Relaxed structures from a DFT study of interstitial Ni at the P core of the Lomer edge dislocation in GaP (F-43m)

They can include metastable forms and reference structures, such as a clean host or a free molecule. Learned potentials proposed many of the starting structures, and made any amorphous part.

The defect in the dipole's cell (Ga280NiP280, charge +2, net moment 2 μB), relaxed in r2SCAN:
561
Lattice="19.1433 -19.3605 -1.9294 19.1434 19.3605 1.9258 0 0 15.4207" pbc="T T T"
Ga 19.232 -17.134 0.016
P 17.345 -15.855 -0.009
P 21.245 -15.855 0
Ga 19.656 -11.766 -0.003
Ga 23.499 -11.796 -0.003
Ga 15.908 -11.671 -0.003
Ga 12.144 -11.509 -0.001
P 25.494 -10.455 -0.002
P 21.593 -10.389 -0.003
P 10.204 -10.256 0
P 14.075 -10.263 -0.002
P 17.817 -10.335 -0.004
Ga 8.284 -6.421 0.002
Ga 12.12 -6.42 -0.001
Ga 15.874 -6.309 -0.005
Ga 19.594 -6.225 -0.003
Ga 23.447 -6.211 -0.003
Ga 27.37 -6.132 -0.003
Ga 31.304 -6.14 -0.003
P 10.201 -5.171 0.001
P 6.452 -5.021 0.002
P 13.95 -5.023 -0.004
P 17.658 -4.842 -0.002
P 21.467 -4.829 -0.002
P 25.35 -4.774 -0.002
P 33.326 -4.787 -0.005
P 29.339 -4.664 -0.003
Ga 8.99 -1.203 0
Ga 11.424 -1.208 0
Ga 5.345 -0.781 -0.009
Ga 15.095 -0.794 -0.002
Ga 1.545 -0.716 -0.045
Ga 18.947 -0.717 -0.001
Ga 22.829 -0.673 -0.001
Ga 35.803 -0.709 -0.02
Ga 26.776 -0.579 -0.002
Ga 31.888 -0.589 -0.003
P 18.712 -18.641 1.944
Ga 17.583 -14.501 1.928
Ga 21.419 -14.512 1.942
P 23.424 -13.187 1.932
P 19.542 -13.135 1.926
P 15.832 -12.995 1.927
Ga 10.204 -8.967 1.928
Ga 14.069 -8.971 1.926
Ga 17.823 -8.995 1.924
Ga 21.598 -8.999 1.925
Ga 25.482 -9.025 1.926
Ga 29.342 -9.041 1.926
P 8.266 -7.707 1.929
P 12.14 -7.707 1.926
P 15.943 -7.624 1.924
P 19.689 -7.593 1.925
P 23.528 -7.615 1.925
P 27.413 -7.568 1.926
Ga 10.199 -3.897 1.929
Ga 6.572 -3.72 1.931
Ga 13.845 -3.716 1.924
Ga 17.47 -3.487 1.925
Ga 21.285 -3.456 1.926
Ga 25.217 -3.377 1.925
Ga 33.447 -3.396 1.926
Ga 29.332 -3.235 1.925
P 8.452 -2.434 1.929
P 11.954 -2.444 1.928
P 4.933 -2.104 1.931
P 15.5 -2.13 1.926
P 19.284 -2.066 1.926
P 35.528 -2.062 1.925
P 23.141 -2.035 1.926
P 27.144 -1.931 1.926
P 31.528 -1.941 1.925
Ni 0.174 -0.134 1.909
Ga 7.875 1.837 1.928
Ga 12.551 1.823 1.927
Ga 3.901 2.021 1.929
Ga 16.526 2.009 1.927
Ga 20.387 2.055 1.927
Ga 24.172 2.116 1.927
Ga 34.515 2.098 1.922
Ga 27.695 2.575 1.926
Ga 30.997 2.57 1.925
P 10.206 2.982 1.928
P 6 3.329 1.927
P 14.419 3.321 1.928
P 18.371 3.437 1.928
P 22.19 3.49 1.927
P 25.753 3.771 1.927
P 32.945 3.765 1.924
P 29.349 4.119 1.926
Ga 8.267 7.415 1.927
Ga 12.139 7.409 1.927
Ga 16.056 7.546 1.928
Ga 19.895 7.583 1.928
Ga 23.643 7.686 1.928
Ga 27.407 7.852 1.927
P 10.203 8.876 1.927
P 14.058 8.894 1.927
P 17.958 8.964 1.928
P 21.733 9.022 1.928
P 25.474 9.099 1.929
Ga 16.081 13.128 1.922
Ga 19.952 13.129 1.931
Ga 23.674 13.052 1.931
P 18.064 14.505 1.917
P 21.885 14.532 1.935
P 17.372 -15.888 3.839
Ga 19.207 -17.289 3.889
P 21.206 -15.91 3.852
Ga 19.655 -11.766 3.855
Ga 23.5 -11.795 3.86
Ga 15.907 -11.671 3.854
Ga 12.144 -11.51 3.854
P 25.495 -10.454 3.856
P 21.593 -10.389 3.853
P 10.204 -10.256 3.855
P 14.074 -10.263 3.853
P 17.816 -10.335 3.853
Ga 8.284 -6.421 3.858
Ga 12.12 -6.42 3.855
Ga 15.874 -6.309 3.852
Ga 19.594 -6.225 3.853
Ga 23.447 -6.211 3.853
Ga 27.37 -6.132 3.854
Ga 31.305 -6.14 3.855
P 10.202 -5.172 3.855
P 6.452 -5.023 3.858
P 13.951 -5.024 3.852
P 17.658 -4.842 3.853
P 21.467 -4.83 3.853
P 25.35 -4.774 3.853
P 33.327 -4.787 3.856
P 29.339 -4.664 3.854
Ga 8.992 -1.197 3.856
Ga 11.421 -1.201 3.853
Ga 5.343 -0.781 3.87
Ga 15.095 -0.794 3.853
Ga 1.531 -0.702 3.908
Ga 18.948 -0.717 3.854
Ga 22.829 -0.673 3.854
Ga 35.806 -0.704 3.866
Ga 26.776 -0.579 3.853
Ga 31.888 -0.589 3.852
P 7.435 0.518 3.857
P 12.989 0.504 3.855
P 3.538 0.683 3.868
P 16.896 0.664 3.855
P 20.769 0.711 3.854
P 24.654 0.784 3.854
P 34.015 0.777 3.852
P 28.221 1.294 3.853
P 30.46 1.292 3.853
Ga 10.206 4.451 3.856
Ga 6.159 4.717 3.857
Ga 14.256 4.706 3.856
Ga 18.157 4.803 3.855
Ga 21.971 4.848 3.855
Ga 25.655 5.091 3.855
Ga 33.04 5.088 3.852
Ga 29.347 5.365 3.853
P 8.249 5.968 3.855
P 12.163 5.963 3.855
P 16.146 6.15 3.856
P 20.011 6.217 3.856
P 23.717 6.364 3.855
P 27.414 6.571 3.854
P 31.281 6.569 3.852
Ga 14.06 10.323 3.855
Ga 17.947 10.351 3.856
Ga 21.725 10.358 3.856
Ga 25.48 10.39 3.856
P 16.014 11.734 3.856
P 23.602 11.738 3.857
P 12.13 11.787 3.855
P 19.859 11.763 3.857
Ga 18.223 15.845 3.855
Ga 22.15 15.876 3.865
P 20.242 17.223 3.854
P 18.786 -18.653 5.788
Ga 17.586 -14.516 5.775
Ga 21.402 -14.543 5.788
P 23.411 -13.201 5.782
P 19.541 -13.142 5.778
P 15.837 -13.004 5.775
Ga 10.205 -8.968 5.783
Ga 14.07 -8.973 5.782
Ga 17.823 -8.996 5.781
Ga 21.598 -8.999 5.781
Ga 25.483 -9.024 5.783
Ga 29.343 -9.04 5.782
P 8.267 -7.709 5.784
P 12.141 -7.709 5.782
P 15.943 -7.624 5.78
P 19.688 -7.593 5.781
P 23.528 -7.615 5.781
P 27.413 -7.567 5.782
Ga 10.197 -3.896 5.783
Ga 6.564 -3.717 5.787
Ga 13.844 -3.715 5.779
Ga 17.47 -3.486 5.78
Ga 21.286 -3.455 5.781
Ga 25.218 -3.376 5.781
Ga 33.449 -3.393 5.785
Ga 29.334 -3.233 5.781
P 8.449 -2.436 5.779
P 11.953 -2.444 5.778
P 4.912 -2.123 5.787
P 15.5 -2.13 5.781
P 19.285 -2.066 5.781
P 35.53 -2.054 5.793
P 23.142 -2.034 5.781
P 27.146 -1.93 5.781
P 31.533 -1.937 5.782
Ga 7.875 1.836 5.787
Ga 12.551 1.823 5.782
Ga 3.91 2.026 5.801
Ga 16.527 2.009 5.782
Ga 20.387 2.056 5.782
Ga 24.172 2.116 5.782
Ga 34.521 2.108 5.778
Ga 27.697 2.574 5.782
Ga 30.997 2.57 5.78
P 10.207 2.981 5.783
P 6.004 3.332 5.785
P 14.419 3.321 5.784
P 18.371 3.437 5.783
P 22.19 3.49 5.783
P 25.754 3.771 5.782
P 32.943 3.766 5.779
P 29.349 4.119 5.781
Ga 8.267 7.415 5.784
Ga 12.139 7.409 5.783
Ga 16.056 7.546 5.784
Ga 19.895 7.583 5.784
Ga 23.643 7.686 5.783
Ga 27.407 7.852 5.782
P 10.203 8.876 5.783
P 14.058 8.894 5.784
P 17.958 8.964 5.784
P 21.733 9.022 5.784
P 25.474 9.099 5.783
Ga 23.676 13.048 5.786
Ga 16.081 13.128 5.788
Ga 19.952 13.128 5.783
P 18.065 14.505 5.793
P 21.888 14.525 5.786
Ga 19.171 -17.296 7.71
P 17.362 -15.872 7.706
P 21.186 -15.919 7.709
Ga 19.655 -11.772 7.707
Ga 23.495 -11.803 7.708
Ga 15.912 -11.68 7.707
Ga 12.144 -11.51 7.709
P 25.491 -10.458 7.708
P 21.591 -10.392 7.707
P 10.205 -10.256 7.711
P 14.079 -10.269 7.708
P 17.817 -10.339 7.707
Ga 8.285 -6.422 7.712
Ga 12.12 -6.42 7.709
Ga 15.874 -6.308 7.706
Ga 19.595 -6.224 7.707
Ga 23.448 -6.211 7.708
Ga 27.372 -6.131 7.709
Ga 31.308 -6.138 7.71
P 10.203 -5.172 7.708
P 6.455 -5.023 7.713
P 13.95 -5.023 7.707
P 17.659 -4.842 7.708
P 21.468 -4.829 7.708
P 25.351 -4.774 7.708
P 33.332 -4.784 7.712
P 29.343 -4.663 7.709
Ga 8.988 -1.199 7.706
Ga 11.42 -1.203 7.704
Ga 5.326 -0.786 7.715
Ga 15.097 -0.794 7.708
Ga 1.472 -0.71 7.721
Ga 18.948 -0.717 7.709
Ga 22.83 -0.673 7.709
Ga 35.856 -0.676 7.709
Ga 26.778 -0.579 7.709
Ga 31.905 -0.582 7.708
P 7.428 0.512 7.71
P 12.989 0.502 7.71
P 3.521 0.669 7.714
P 16.897 0.664 7.71
P 20.77 0.711 7.71
P 24.655 0.784 7.71
P 34.037 0.782 7.707
P 28.226 1.292 7.708
P 30.466 1.293 7.709
Ga 10.206 4.451 7.711
Ga 6.158 4.718 7.714
Ga 14.256 4.706 7.711
Ga 18.157 4.803 7.711
Ga 21.971 4.848 7.711
Ga 25.655 5.091 7.71
Ga 33.039 5.088 7.707
Ga 29.347 5.365 7.709
P 8.248 5.968 7.711
P 12.163 5.963 7.711
P 16.146 6.15 7.712
P 20.012 6.217 7.712
P 23.718 6.364 7.711
P 27.414 6.572 7.71
P 31.281 6.57 7.707
Ga 14.061 10.323 7.713
Ga 17.95 10.353 7.712
Ga 21.726 10.358 7.712
Ga 25.481 10.389 7.711
P 16.015 11.733 7.716
P 23.604 11.736 7.713
P 12.131 11.787 7.712
P 19.861 11.765 7.713
Ga 18.246 15.895 7.707
Ga 22.086 15.883 7.712
P 20.254 17.301 7.715
P 18.785 -18.652 9.633
Ga 17.585 -14.514 9.636
Ga 21.401 -14.544 9.631
P 23.41 -13.202 9.635
P 19.54 -13.142 9.635
P 15.836 -13.003 9.638
Ga 10.204 -8.968 9.638
Ga 14.07 -8.972 9.633
Ga 17.823 -8.996 9.633
Ga 21.598 -8.999 9.633
Ga 25.483 -9.024 9.634
Ga 29.343 -9.041 9.636
P 8.267 -7.709 9.639
P 12.14 -7.709 9.635
P 15.943 -7.624 9.633
P 19.688 -7.592 9.634
P 23.528 -7.615 9.635
P 27.414 -7.567 9.635
Ga 10.197 -3.899 9.636
Ga 6.563 -3.716 9.641
Ga 13.845 -3.714 9.634
Ga 17.471 -3.487 9.635
Ga 21.286 -3.455 9.636
Ga 25.219 -3.376 9.636
Ga 33.463 -3.382 9.636
Ga 29.338 -3.231 9.636
P 8.452 -2.438 9.632
P 11.95 -2.444 9.631
P 4.912 -2.125 9.64
P 15.501 -2.129 9.636
P 19.285 -2.066 9.636
P 23.143 -2.034 9.636
P 35.549 -2.039 9.635
P 27.147 -1.93 9.636
P 31.54 -1.934 9.635
Ga 7.868 1.833 9.637
Ga 12.55 1.822 9.636
Ga 3.893 2.02 9.638
Ga 16.526 2.009 9.637
Ga 20.387 2.056 9.637
Ga 24.172 2.116 9.637
Ga 34.522 2.116 9.634
Ga 27.697 2.573 9.636
Ga 30.996 2.573 9.636
P 10.205 2.98 9.637
P 5.996 3.328 9.637
P 14.418 3.32 9.639
P 18.371 3.437 9.638
P 22.19 3.49 9.638
P 25.754 3.77 9.637
P 32.94 3.768 9.635
P 29.347 4.12 9.636
Ga 8.267 7.416 9.638
Ga 12.139 7.409 9.639
Ga 16.057 7.546 9.639
Ga 19.896 7.583 9.639
Ga 23.643 7.687 9.639
Ga 27.407 7.852 9.638
P 10.203 8.876 9.638
P 14.059 8.893 9.64
P 17.959 8.965 9.64
P 21.733 9.022 9.64
P 25.475 9.1 9.639
Ga 16.095 13.142 9.639
Ga 19.955 13.134 9.639
Ga 23.675 13.053 9.639
P 18.08 14.529 9.639
P 21.889 14.525 9.638
Ga 19.202 -17.287 11.535
P 17.369 -15.884 11.571
P 21.204 -15.911 11.566
Ga 19.655 -11.766 11.558
Ga 23.499 -11.796 11.556
Ga 15.906 -11.669 11.56
Ga 12.143 -11.509 11.565
P 25.494 -10.455 11.561
P 21.593 -10.389 11.561
P 10.203 -10.256 11.566
P 14.073 -10.262 11.562
P 17.816 -10.335 11.561
Ga 8.285 -6.422 11.567
Ga 12.121 -6.421 11.563
Ga 15.874 -6.309 11.561
Ga 19.595 -6.225 11.562
Ga 23.448 -6.211 11.562
Ga 27.372 -6.132 11.563
Ga 31.308 -6.139 11.561
P 10.203 -5.173 11.564
P 6.456 -5.022 11.568
P 13.95 -5.023 11.561
P 17.658 -4.842 11.563
P 21.467 -4.829 11.563
P 25.351 -4.774 11.563
P 33.332 -4.785 11.559
P 29.342 -4.663 11.562
Ga 8.985 -1.205 11.562
Ga 11.423 -1.209 11.562
Ga 5.325 -0.786 11.564
Ga 15.097 -0.794 11.563
Ga 1.472 -0.707 11.556
Ga 18.948 -0.717 11.564
Ga 22.83 -0.673 11.564
Ga 35.855 -0.676 11.56
Ga 26.778 -0.579 11.564
Ga 31.905 -0.582 11.563
P 7.43 0.511 11.564
P 12.987 0.5 11.564
P 3.521 0.67 11.563
P 16.896 0.664 11.565
P 20.77 0.711 11.565
P 24.655 0.783 11.565
P 34.037 0.782 11.561
P 28.226 1.292 11.564
P 30.466 1.293 11.563
Ga 10.205 4.45 11.564
Ga 6.158 4.718 11.562
Ga 14.256 4.706 11.566
Ga 18.157 4.802 11.566
Ga 21.971 4.848 11.566
Ga 25.655 5.091 11.564
Ga 33.039 5.089 11.563
Ga 29.347 5.366 11.564
P 8.248 5.968 11.564
P 12.162 5.962 11.565
P 16.146 6.149 11.566
P 20.012 6.217 11.567
P 23.718 6.364 11.566
P 27.413 6.572 11.565
P 31.281 6.57 11.563
Ga 14.064 10.326 11.566
Ga 17.951 10.354 11.567
Ga 21.726 10.362 11.567
Ga 25.479 10.392 11.567
P 16.02 11.74 11.566
P 23.603 11.741 11.568
P 12.131 11.786 11.565
P 19.861 11.768 11.567
Ga 18.262 15.904 11.566
Ga 22.087 15.877 11.568
P 20.268 17.293 11.565
P 18.708 -18.652 13.467
Ga 17.582 -14.497 13.481
Ga 21.417 -14.514 13.476
P 23.423 -13.188 13.485
P 19.542 -13.133 13.487
P 15.831 -12.993 13.487
Ga 10.204 -8.967 13.494
Ga 14.069 -8.971 13.491
Ga 17.823 -8.995 13.489
Ga 21.598 -8.999 13.489
Ga 25.482 -9.025 13.49
Ga 29.342 -9.041 13.49
P 8.267 -7.707 13.495
P 12.139 -7.707 13.492
P 15.943 -7.623 13.489
P 19.689 -7.592 13.49
P 23.528 -7.615 13.49
P 27.413 -7.568 13.49
Ga 10.197 -3.9 13.492
Ga 6.563 -3.716 13.495
Ga 13.845 -3.715 13.488
Ga 17.47 -3.487 13.49
Ga 21.285 -3.456 13.491
Ga 25.218 -3.377 13.491
Ga 33.447 -3.394 13.486
Ga 29.334 -3.233 13.49
P 8.451 -2.436 13.492
P 11.95 -2.445 13.492
P 4.913 -2.121 13.494
P 15.5 -2.129 13.491
P 19.285 -2.066 13.492
P 35.527 -2.056 13.475
P 23.142 -2.035 13.491
P 27.145 -1.931 13.491
P 31.532 -1.937 13.488
Ga 7.876 1.834 13.489
Ga 12.55 1.822 13.492
Ga 3.91 2.026 13.477
Ga 16.526 2.009 13.492
Ga 20.387 2.055 13.492
Ga 24.172 2.116 13.492
Ga 34.52 2.109 13.489
Ga 27.696 2.574 13.49
Ga 30.997 2.571 13.491
P 10.207 2.981 13.492
P 6.005 3.331 13.489
P 14.418 3.32 13.493
P 18.371 3.437 13.493
P 22.19 3.49 13.493
P 25.753 3.771 13.492
P 32.943 3.767 13.491
P 29.348 4.119 13.492
Ga 8.267 7.414 13.492
Ga 12.139 7.409 13.492
Ga 16.057 7.546 13.493
Ga 19.896 7.583 13.494
Ga 23.643 7.687 13.493
Ga 27.406 7.853 13.493
P 10.203 8.875 13.492
P 14.059 8.893 13.491
P 17.959 8.965 13.494
P 21.733 9.023 13.494
P 25.474 9.101 13.494
Ga 16.094 13.142 13.493
Ga 19.955 13.134 13.495
Ga 23.675 13.054 13.498
P 18.08 14.528 13.493
P 21.889 14.526 13.499
P 7.439 0.516 15.419
P 12.987 0.502 15.42
P 3.541 0.683 15.41
P 16.896 0.664 15.42
P 20.769 0.711 15.42
P 24.653 0.783 15.42
P 34.014 0.777 15.415
P 28.221 1.294 15.419
P 30.46 1.291 15.419
Ga 10.206 4.451 15.42
Ga 6.159 4.717 15.418
Ga 14.256 4.706 15.42
Ga 18.157 4.803 15.421
Ga 21.971 4.848 15.421
Ga 25.655 5.091 15.419
Ga 33.039 5.089 15.417
Ga 29.347 5.365 15.419
P 8.249 5.968 15.42
P 12.163 5.963 15.42
P 16.146 6.149 15.421
P 20.011 6.217 15.421
P 23.717 6.364 15.421
P 27.413 6.572 15.42
P 31.281 6.57 15.419
Ga 14.06 10.322 15.418
Ga 17.95 10.353 15.422
Ga 21.726 10.359 15.422
Ga 25.48 10.391 15.423
P 16.015 11.733 15.416
P 23.602 11.739 15.424
P 12.131 11.786 15.419
P 19.861 11.766 15.422
Ga 18.245 15.895 15.425
Ga 22.085 15.885 15.426
P 20.253 17.305 15.413
